MoCo<sub>2</sub> in Fd-3m by EAM (force field) -> mean atomic volume 13 Å^3/atom